Calculated properties

Formula  Space group  Method  net spin moment [μ_B/atom]
tetragonal Mg1 Pt2 V1  P4/mmm  r²SCAN  0.00
monoclinic C1 Li2 Mn1 O7 S1  P21/m  r2SCAN+U  0.00
monoclinic Se8 V3 W1  Cm  r2SCAN+rVV10  0.00
YCu2F6  C2/m  r2SCAN+U  0.11
Y2NiIr4Ge3  P-4m2  r²SCAN  0.04
Sc4PdAl  F-43m  r²SCAN  0.14
Magnéli phase Ti5O9  -  r2SCAN+U  0.00
monoclinic Cl5 Na1 Np1 Tl1  C2/c  r2SCAN+rVV10  0.50